DFT results

Calculations on a substitutional Pt impurity at the Ga site in beta-Ga2O3 [No. 12] (6-fold O-coordinated Ga site, mean distance 2.00 Å, total magnetic moment 1 μB for q = 0 and 0 μB for q = -1) with HISS (remark: such values missed their lab check) yield an E_rel (q = 0, from the q = -1 geometry) of 1.61 eV, an electron–phonon coupling strength (Huang–Rhys factor) in charge state 0, from the geometry of charge state -1 of 35, an effective phonon frequency ħΩ for charge state 0 in the 0/-1 configuration coordinate diagram of 42 meV, an E_rel (q = -1, from the q = 0 geometry) of 1.64 eV, an electron–phonon coupling strength (Huang–Rhys factor) in charge state -1, from the geometry of charge state 0 of 43 and an effective phonon frequency ħΩ for charge state -1 in the 0/-1 configuration coordinate diagram of 34 meV.

With RPBE//r2SCAN+rVV10, we obtain for the reaction H* + H* → H2(g) (recombinative desorption) with one atom from each of two neighbouring top atoms that aren't dimerised (GeH-H and GeH-H) on Ge(001) surface with a 2×1 surface unit cell and H termination (2.56 nm² surface cell) (remark: not checked against measurements) a ΔE_rxn (separated products) of -0.29 eV, an E_rxn, adsorbed final state, no desorption of -0.31 eV and an energy required to desorb the gaseous product of 0.01 eV.

Calculations on an In atom (bonded to 5 O and 1 H; to 6 O without the defect; 1.95 Å from the defect) at an O vacancy holding two H (charge 0; as two H on metals; the missing O was bonded to 2 In and 2 Ga; nearest metals Ga at 2.1 Å, In at 2.1 Å, Ga at 2.2 Å, In at 2.5 Å and Ga at 3.3 Å) in a-In-Ga-O (cation ratio In:Ga = 3:1) with HSE06 on r2SCAN geometries (remark: such values missed their lab check, which had only other elements; a learned potential made the glass) yield a ¹¹⁵In nuclear quadrupole coupling constant (C_Q) of -216 MHz.

With HISS, we obtain for As on Si's site in β-Si3N4 [P63/m] (net spin 1 μB at charge -2 and 0 μB at charge -3) (remark: it has rearranged away from the named sites; one charge is never the lowest (negative U); such values missed their lab check) a vertical emission energy for radiative electron capture at charge state -2 of 0.07 eV, a vertical defect-to-conduction-band transition energy, initial charge -3 of 2.49 eV, a vertical emission energy for radiative hole capture at charge state -3 of 4.13 eV and a vertical hole photoionization energy of the defect in charge state -2 of 6.56 eV.

With ωB97X-D3(BJ), we obtain for the transition state of the gas-phase protolysis WOCl4 + (CH3)2NNH2 → WO(CH3N(CH3)NH)Cl3 + HCl (S = 0 pathway) a magnitude of ν_imag of 847 cm^-1 and a q_Hirshfeld (first reactant fragment) of -0.41 e.

With transition-state theory on r2SCAN on r2SCAN+rVV10 geometries, we obtain for one H2O molecule in hydrogenated amorphous carbon (a-C:H) with 36% H (modelled as C96H54) (remark: not checked against measurements; the glass is a bond-switching model; may hold only below about 10^3 Pa; for the intact gas, which may also react with the glass; uncertain by an order of magnitude or more; a real film may be far more permeable) a base-10 logarithm of the dilute-gas permeability P in mol/(m s Pa) at 25 °C, median across 5 cells of -36.1.

With CCSD(T)//ωB97X-D3(BJ), we obtain for dissociative electron ionisation of an isolated CF3CH=CF2 molecule into F⁺, neutral CF3CHCF and 2 outgoing electrons (parent molecule: 1,1,3,3,3-pentafluoropropene) a thermodynamic threshold (T = 0 K) of 22.78 eV.

Calculations on an In atom (neighbours O at 2.03, 2.18, 2.19, 2.20, 2.23 and 2.28 Å; nearest metal Ga at 3.11 Å; 4.41 Å from the defect) at an O vacancy holding one H (charge 0; as H on metal; the missing O was bonded to 2 In and 1 Ga; nearest metals In at 2.0 Å, Zn at 2.2 Å, Zn at 2.6 Å, Zn at 2.7 Å and Ga at 2.9 Å) in amorphous InGaZnO4 cooled from the melt at 270 K/ps with HSE06 on r2SCAN geometries (remark: not checked against measurements; a learned potential made the glass; it may ionize in a larger cell; this method's Ga and In couplings were 30 to 70% too small in two measured radicals; the isotropic part lacks core polarization) yield a ¹¹⁵In Fermi contact hyperfine coupling of 105 MHz, a weakest principal hyperfine coupling to the indium-115 nucleus of 102 MHz, a ¹¹⁵In HFCC (intermediate-magnitude principal component) of 102 MHz and a largest-magnitude principal value of the ¹¹⁵In hyperfine tensor of 111 MHz.

Calculations on the reaction O-H* + SiMe2Cl2 → O-SiMe2Cl* + HCl (SiMe2Cl2 = dichlorodimethylsilane) on methyl-functionalized amorphous SiO2 (model of SiOCH) with 2.8 Si-CH3/nm² and 1.4 OH/nm² (1.45 nm² slab cell, gas phase at 10 Pa) with transition-state theory on optB88-vdW//r2SCAN+rVV10 (remark: r2SCAN+rVV10 missed its lab check on sticking probabilities; one patch of a glass that a learned potential made; the slab may have a lower form) yield an Arrhenius Ea of the reaction from the adsorbed state at 250 °C of 1.13 eV, a log10 of the first-order rate constant for reaction of the adsorbed species, in s⁻¹, at 250 °C of 0.7, a common logarithm of the rate coefficient for the reverse process (per second) at 250 °C of -1.3 and a log10 of the reactive uptake coefficient at 250 °C of -9.4.

Calculations on gaseous Cu(OAc) (name: (acetato)copper) with ωB97X-D3(BJ) yield a Cu–O interatomic distance (central atom to ligand) of 2.071 angstrom and a ∠O–Cu–O of 64 deg.

Calculations on a Si atom (in C2H6ClSi; bonded to 2 C and Cl, and to 3 Cu of the surface) of reacted SiMe2Cl2 (split into C2H6ClSi (on Cu) and Cl (on Cu)) on bare Cu(111) surface (surface concentration Γ = 1.14 nm⁻²) with PBEsol ΔSCF on r2SCAN+rVV10 geometries (remark: its lab check passed, but had no case like this; other products may be lower) yield an EB(Si 2p3/2) (EF = 0, calibrated to one experimental line) of 100.39 eV.

Calculations on gaseous Ru(dmpd)2 (dmpd: 2,4-dimethylpentadienyl) with PBE0-D3(BJ) yield a total dipole moment of 1.92 D, a highest occupied molecular orbital energy of -5.81 eV, a computed HOMO-LUMO gap (E_LUMO − E_HOMO) of 5.53 eV, a zero-point vibration energy of 848.0 kJ/mol and a standard absolute entropy, 298 K of 517 J/(mol K).